DFT results

- C32H28CaO14PbS4 (space group C2/m): DFT-HSE06 calculated bandgap in the monolayer limit 3.93 eV
- HfGeS4 (space group Cmc2_1): r²SCAN+rVV10 calculated bandgap in the monolayer limit 1.45 eV, calculated smallest direct gap of the isolated layer 1.51 eV, calculated monolayer bandgap with SOC 1.44 eV
- silver tetrafluoroaurate (AgAuF4) (space group C2/c): DFT-HSE06 calculated bandgap in the monolayer limit 3.09 eV
- niobium oxide dichloride (NbOCl2) (space group C2/m): r²SCAN+rVV10 calculated bandgap in the monolayer limit 0.98 eV, calculated smallest direct gap of the isolated layer 1.09 eV
- PuI2Br (space group Immm): r²SCAN+rVV10 calculated bandgap in the monolayer limit 0.84 eV, calculated minimum spin-conserving direct band gap of the monolayer 0.89 eV, calculated monolayer bandgap with SOC 0.69 eV
- Sn2Se3S (space group P-1): DFT-HSE06 calculated bandgap in the monolayer limit 1.56 eV
- GaSi2HS (space group R3m): r²SCAN+rVV10 calculated bandgap in the monolayer limit 1.68 eV
- GaTe (space group P63/mmc): DFT-HSE06 calculated bandgap in the monolayer limit 2.24 eV
- SnCd2Br6 (space group C2/m): DFT-HSE06 calculated bandgap in the monolayer limit 3.64 eV
- tungsten dichloride dioxide (WO2Cl2) (space group Pmc2_1): r²SCAN+rVV10 calculated bandgap in the monolayer limit 2.53 eV, calculated smallest direct gap of the isolated layer 2.60 eV, calculated monolayer bandgap with SOC 2.46 eV
- AgAsP2Se6 (space group R-3): r²SCAN+rVV10 calculated bandgap in the monolayer limit 1.71 eV
- PdAu2F8 (space group C2/m): DFT-HSE06 calculated bandgap in the monolayer limit 1.81 eV
- PdFe2Br6Cl2 (space group P-3): DFT-HSE06 calculated bandgap in the monolayer limit 2.13 eV
- TaHS2 (space group R3m): DFT-HSE06 calculated bandgap in the monolayer limit 3.30 eV
- ScPSe4 (space group P-1): DFT-HSE06 calculated bandgap in the monolayer limit 2.12 eV
- SrTl2O2 (space group R-3m): DFT-HSE06 calculated bandgap in the monolayer limit 3.06 eV
- IrAgCl6 (space group C2): DFT-HSE06 calculated bandgap in the monolayer limit 0.71 eV
- Co3NiTe8 (space group R-3m): r²SCAN+rVV10 calculated bandgap in the monolayer limit 0.00 eV
- Sn3S2Cl2 (space group C2/m): DFT-HSE06 calculated bandgap in the monolayer limit 2.59 eV
- cadmium fluorosulfate (CdS2O6F2) (space group P-3): DFT-HSE06 calculated bandgap in the monolayer limit 6.72 eV
- PuHICl (space group R3m): DFT-HSE06 calculated bandgap in the monolayer limit 2.99 eV
- iron thiogallate (FeGa2S4) (space group P-3m1): DFT-HSE06 calculated bandgap in the monolayer limit 2.04 eV
- PbO (space group P4/nmm): r²SCAN+rVV10 calculated bandgap in the monolayer limit 3.24 eV, calculated monolayer bandgap with SOC 3.14 eV
- Ti2PSe2 (space group R-3m): r²SCAN+rVV10 calculated bandgap in the monolayer limit 0.00 eV
- Nb2Se3 (space group C2/m): r²SCAN+rVV10 calculated bandgap in the monolayer limit 0.00 eV
- vanadium disulfide (VS2) (space group R3m): DFT-HSE06 calculated bandgap in the monolayer limit 0.90 eV
- silicon monoselenide (SiSe) (space group C2): DFT-HSE06 calculated bandgap in the monolayer limit 0.94 eV
- C12H10CoN6O6 (space group P2_1/c): DFT-HSE06 calculated bandgap in the monolayer limit 3.89 eV
- Sb3SeBr4Cl3 (space group P3m1): DFT-HSE06 calculated bandgap in the monolayer limit 2.50 eV
- CoMgCl4 (space group P2/m): DFT-HSE06 calculated bandgap in the monolayer limit 4.39 eV
- palladium(II) fluoride (PdF2) (space group P2_1/c): DFT-HSE06 calculated bandgap in the monolayer limit 3.08 eV
- Sn2GeF8 (space group C2/m): DFT-HSE06 calculated bandgap in the monolayer limit 5.23 eV